PBEsol run on Zr2SSe3, chlorine substituting for selenium (site 3 of 3) in a sheet, 1 in 18 (remark: doubtful) finished: E_vac − E_F = 5.1 eV
PBEsol run on Mg3PdIn intermetallic in C2/m, No. 12 finished: DOS within ~0.2 eV of E_F = 0.289 states/eV per atom
r²SCAN run on MgZrPtAg intermetallic in F-43m, No. 216 finished: average volume per atom = 18 Å³ per atom
r²SCAN run on Cd6SSe2Te3 in Cm, No. 8 finished: calculated maximum bandgap in the neighbourhood of the Fermi energy = 0.803 eV, calculated energy separation between the highest filled and lowest empty states = 0.803 eV
PBEsol run on MgAgP (magnesium silver phosphide) in F-43m, No. 216 finished: formation energy = -0.3 eV atom⁻¹
rVV10 run on AsSe2 in C2/m, No. 12 finished: calculated bandgap = 0.5 eV
r²SCAN run on ZrIr2Ni intermetallic in P4/mmm, No. 123, cobalt substituting for nickel, 1 in 8 finished: a-axis length = 3.927 Å, length of lattice vector c = 3.813 Å, average of the 12 shortest interatomic distances from the doping site = 2.744 Å, change in average atomic volume = -0.106 %
EAM (force field) run on Ta2Mo5 intermetallic in R-3m, No. 166 finished: average volume per atom = 16 Å³ per atom
r²SCAN run on VMo4 intermetallic in C2/m, No. 12, (001)-oriented surface, 5.3 Å film finished: DOS within ~0.2 eV of E_F = 0.881 states/eV per atom
vdW-DF-C09 run on AuCu5Sn3Bi3 intermetallic in P3m1, No. 156, neutral tin antisite on the copper site (site 5 of 5), 36-atom cell finished: DOS within ~0.4 eV of E_F = 0.376 states/eV per atom
r²SCAN+SOC run on SrMg2Y intermetallic in P4/mmm, No. 123, (110)-oriented surface, 13.9 Å film finished: surface energy σ = 0.8 J/m2
AM05+SOC run on Hf4Co7Ge6 (hafnium cobalt germanide) in Im-3m, No. 229 finished: DOS within ~0.4 eV of E_F = 0.522 states/eV per atom
PET-OMat-S (machine-learned potential) run on CeOBiS2 (100) surface in P4/nmm, No. 129, 4.0 Å film finished: surface energy σ = 0.3 J/m2
r²SCAN run on Ti4MnIr, (110) film, about 8 Å thick, with Co for the outermost Ir finished: E_vac − E_F = 4.1 eV
r²SCAN run on Sc3Cu3SeS5 in P31m, No. 157 finished: m_h* (harmonic average over directions) = 0.607 m_e, polycrystalline shear modulus in the Voigt-Reuss-Hill approximation = 38.61 GPa, VRH Young's modulus = 101.1 GPa, formation energy referenced to the P3m1 phases of ScCuSe2 and ScCuS2 = 2.784 meV atom⁻¹, ν_H = 0.309, longitudinal acoustic velocity (polycrystalline average) = 5.769 km s⁻¹
HSE06 run on RbLaSiC4N8 in I-4, No. 82, neutral rubidium self-interstitial, 30-atom cell, from the pure elements (remark: doubtful: it includes the strain energy of another functional's geometry) finished: formation energy E_f = 1.7 eV
HSE06 run on SrAg5Se4 (strontium silver selenide) in Immm, No. 71, (100)-oriented surface, 8.4 Å film finished: E_vac − E_VBM = 4.9 eV
HSE06 run on LiInSe2 (lithium indium selenide) in R-3m, No. 166, (10-10)-oriented surface, 11.2 Å film finished: calculated bandgap = 0.0 eV; vs experimental value: bulk LiInSe2 (Pna21): band gap = 2.83 eV (298 K)
r²SCAN+rVV10 run on W2Mo3S4Se6 in Cm, neutral S-on-Se antisite (site 6 of 6), 30-atom cell finished: calculated maximum bandgap in the neighbourhood of the Fermi energy = 1.021 eV, calculated energy separation between the highest filled and lowest empty states = 1.021 eV
r²SCAN run on BeMgGe2N4 in Ama2, No. 40 finished: m_h* (harmonic average over directions) = 0.912 m_e
r²SCAN+rVV10 run on Ca2Pt3CuAl4 in C222 finished: DOS within ~0.4 eV of E_F = 0.476 states/eV per atom
AM05 run on Cd2Mg3HgZn2S8 in C2, No. 5 (remark: doubtful: it includes the strain energy of another functional's geometry) finished: formation energy referenced to the C2 phases of CdHg2ZnS4 and CdMg2ZnS4 = -2.107 meV atom⁻¹
HSE06 run on TaSi2 (tantalum silicide) in P3212, No. 153, tin substituting for tantalum, 1 in 9 finished: DOS within ~0.4 eV of E_F = 0.251 states/eV per atom
r²SCAN run on La4In2O in I4/mmm, (100) surface, 4.9 Å film finished: calculated bandgap = 0.0 eV